Computed values

[r2SCAN meta-GGA] HfTiCu2Si4 (space group P4mm): volume = 14.3 Å³/atom